r²SCAN run on Ba2Mg17 (space group No. 166) finished: maximum zone-center phonon frequency without the nonanalytic correction = 283 cm^-1, lowest optical phonon frequency = 69 cm^-1, frequency ω for in-phase motion of barium and its periodic copies = 78 cm^-1